Calculated properties

tetragonal MnPtNi2 (P4/mmm) / DFT-PBEsol / average DOS within approximately ±0.2 eV of the Fermi level 1.049 states/eV per atom / ⟨vF⟩ 2.777 10⁵ m/s / spin polarisation in the vicinity of the Fermi level 18.22 % / G_Hill 104.3 GPa / Young's modulus (Voigt–Reuss–Hill average) 269.6 GPa / elastic constant C11 305.5 GPa
trigonal Pd2AgSn2 (P-3m1) / SOGGA / average DOS within approximately ±0.2 eV of the Fermi level 0.300 states/eV per atom
LaCoZn (P-6m2), on the lattice of LaIrZn / DFT-r2SCAN (remark: doubtful: the cells may be in different spin or electronic states, so their differences needn't come from the stated change) / average DOS within approximately ±0.2 eV of the Fermi level 1.040 states/eV per atom / ⟨vF⟩ 2.766 10⁵ m/s
orthorhombic V6Pd2CuAu (Amm2), under uniaxial strain of -3% in the [001] direction, other dimensions fixed / DFT-r2SCAN / average DOS within approximately ±0.2 eV of the Fermi level 0.781 states/eV per atom / total energy per atom referenced to zero strain 9.065 meV per atom / uniaxial stress σ (positive in tension) -7.540 GPa
tetragonal Ru4PtAl5 (P4/mmm), lattice fixed to that of Co4PtAl5 / DFT-PBEsol / average DOS within approximately ±0.2 eV of the Fermi level 0.501 states/eV per atom
tetragonal NbPd6Ga (P4/mmm) / DFT (LDA) / average DOS within approximately ±0.2 eV of the Fermi level 0.203 states/eV per atom
monoclinic Sn3S5Te (Cm), lattice fixed to that of W3S5Te / rVV10 / average DOS within approximately ±0.2 eV of the Fermi level 0.340 states/eV per atom
orthorhombic Nb4AsP3 (Pmm2), -4.5% equibiaxial strain in (001) / LAK / average DOS within approximately ±0.2 eV of the Fermi level 0.151 states/eV per atom
Rh2Sn3Si (Fmm2) / DFT-r2SCAN / average DOS within approximately ±0.2 eV of the Fermi level 0.362 states/eV per atom
Au3O (P-31m) / HSEsol / average DOS within approximately ±0.2 eV of the Fermi level 0.163 states/eV per atom
tetragonal TaPt (P4/mmm) / WC / average DOS within approximately ±0.2 eV of the Fermi level 0.557 states/eV per atom / ⟨vF⟩ 6.306 10⁵ m/s
A15 Ta3Sn, under biaxial strain of -3.6% in the (001) plane, other dimensions fixed / DFT-r2SCAN / average DOS within approximately ±0.2 eV of the Fermi level 0.981 states/eV per atom / total energy per atom referenced to zero strain 71.21 meV per atom / half-trace of the in-plane stress tensor (compression negative) -19.02 GPa
MoCu2Ni (P4/mmm) / DFT-PBEsol / average DOS within approximately ±0.2 eV of the Fermi level 1.580 states/eV per atom / ⟨vF⟩ 2.354 10⁵ m/s / elastic constant C11 245.2 GPa / elastic constant C12 248.7 GPa / elastic constant C13 153.8 GPa / elastic constant C33 258.9 GPa
CoNi2Ag (R-3m) / DFT (LDA) / average DOS within approximately ±0.2 eV of the Fermi level 1.272 states/eV per atom / ⟨vF⟩ 2.749 10⁵ m/s / spin polarisation in the vicinity of the Fermi level -71.94 % / largest atomic spin magnetic moment 1.685 Bohr magnetons
orthorhombic ScIrGa2 (Cmcm), uniaxial strain ε = +3% along [010] / DFT-r2SCAN / average DOS within approximately ±0.2 eV of the Fermi level 0.572 states/eV per atom / total energy per atom referenced to zero strain 6.272 meV per atom / uniaxial stress σ (positive in tension) 3.899 GPa
tetragonal MnCuAl (P4/nmm) / DFT-PBEsol / average DOS within approximately ±0.2 eV of the Fermi level 0.628 states/eV per atom / G_Hill 88.97 GPa / Young's modulus (Voigt–Reuss–Hill average) 228.9 GPa / elastic constant C11 277.3 GPa / elastic constant C12 130.1 GPa / elastic constant C13 153.9 GPa
orthorhombic Pd3In (Pmm2) / DFT-PBEsol / average DOS within approximately ±0.2 eV of the Fermi level 0.534 states/eV per atom / ⟨vF⟩ 3.934 10⁵ m/s / G_Hill 33.45 GPa / Young's modulus (Voigt–Reuss–Hill average) 94.08 GPa / Drude ħω_p (rms average over x, y and z) 4.165 eV / direction-averaged resistivity scaling figure of merit (ρ0λ) 14.68 10⁻¹⁶ Ω m²
AgPt (P4/nmm) / DFT-PBEsol / average DOS within approximately ±0.2 eV of the Fermi level 0.873 states/eV per atom / ⟨vF⟩ 4.057 10⁵ m/s / Drude ħω_p (rms average over x, y and z) 6.023 eV / in-plane Drude plasma frequency 6.733 eV / intraband plasma energy for polarisation parallel to the c axis 4.263 eV / direction-averaged resistivity scaling figure of merit (ρ0λ) 8.194 10⁻¹⁶ Ω m²
TaRhAu2 (P4/mmm), on the lattice of TaRhNi2 / DFT-r2SCAN / average DOS within approximately ±0.2 eV of the Fermi level 1.061 states/eV per atom / ⟨vF⟩ 2.753 10⁵ m/s / Drude ħω_p (rms average over x, y and z) 5.035 eV / in-plane Drude plasma frequency 5.058 eV / intraband plasma energy for polarisation parallel to the c axis 4.990 eV / direction-averaged resistivity scaling figure of merit (ρ0λ) 7.592 10⁻¹⁶ Ω m²
cubic CrGe4 (Im-3m) / DFT-r2SCAN / average DOS within approximately ±0.2 eV of the Fermi level 0.502 states/eV per atom / spin polarisation in the vicinity of the Fermi level 32.04 % / largest atomic spin magnetic moment 2.311 Bohr magnetons
NbCuB (P-62m) / DFT-PBEsol / average DOS within approximately ±0.2 eV of the Fermi level 0.469 states/eV per atom / G_Hill 149.0 GPa / Young's modulus (Voigt–Reuss–Hill average) 371.8 GPa / elastic constant C11 415.8 GPa / elastic constant C12 144.0 GPa / elastic constant C13 176.3 GPa
cubic Gd3ScO (Pm-3m), +2.4% equibiaxial strain in (001) / LDA+U (remark: not the ground state) / average DOS within approximately ±0.2 eV of the Fermi level 0.894 states/eV per atom / spin polarisation in the vicinity of the Fermi level -15.62 % / largest atomic spin magnetic moment 6.988 Bohr magnetons / total energy per atom referenced to zero strain 9.020 meV per atom / half-trace of the in-plane stress tensor (compression negative) 2.763 GPa
tetragonal Y3Cu2Al (P4/mmm) / SCAN / average DOS within approximately ±0.2 eV of the Fermi level 0.572 states/eV per atom
rock-salt scandium nitride, under uniaxial strain of +4.5% in the [111] direction, other dimensions fixed / SOGGA / average DOS within approximately ±0.2 eV of the Fermi level 0.034 states/eV per atom / total energy per atom referenced to zero strain 29.39 meV per atom / uniaxial stress σ (positive in tension) 18.81 GPa